Calculated properties

According to r2SCAN on r2SCAN+rVV10 geometries, a free-standing (101) film of 8 cation layers cut from polar orthorhombic (Pca21) Hf0.5Zr0.5O2 (polar axis c, Hf and Zr in alternate planes, with 1 NH3 taken up on each face per 37 Å² cell) (remark: not checked against measurements; it may have no barrier to the lower form; sensitive to the arrangement of H; only metastable) has a vacuum level at the polarization's positive face minus that at its negative face of -1.89 eV.

At the PBEsol on HSE06 geometries level, a calcium–iron defect pair (Ca_Ga–Fe_Ga) in monoclinic Ga₂O₃ (charge -1, spin 5/2, on the Ga site with 6 O at a mean 2.00 Å and the Ga site with 6 O at a mean 2.00 Å, about C1 symmetry, nucleus: Ca with 6 O at 2.16 to 2.31 Å, part of the defect, 3.08 Å from the atom with the most spin) shows a quadrupole coupling eQVzz/h of ⁴³Ca of -2.70 MHz and a net spin on the atom (in its Voronoi cell) of 0.004 electrons.

According to ωB97M-V/C-PCM//B3LYP-D4, H₃PO₄-mediated Mo–O bond scission in the MoO₃ model cluster MoO₂(OH)-OMoO₂OH in water (without additional explicit water molecules, etchant 1 mol L⁻¹, route in which the metal binds the incoming group first) (remark: this method missed its lab check; the change with temperature is unreliable; the metal has fewer neighbors than in many solids, so may react far more easily than its film; the metal may hold too few waters; ωB97M-V's barriers on metals are below measured ones; forms with a further bridge, which can be much lower, were left out) has a log10 of the Eyring rate per bond in s⁻¹ (80 °C, 1 mol/L of etchant) of 6.3 and a log10 of the Eyring rate per bond in s⁻¹ (160 °C, 1 mol/L of etchant) of 6.3.

According to rev-vdW-DF2, SiH3SiH2SiH2 adsorbed on Si-terminated CoSi2(111) precovered with 0.7 iPr-dad per nm² (1.49 nm² cell, iPr-dad: 1,4-diisopropyl-1,4-diazabutadiene) (remark: this method missed its lab check on clean surfaces; an adsorbed state may be short-lived) has a formation energy (against SiH4(g) and H2(g)) of -1.18 eV.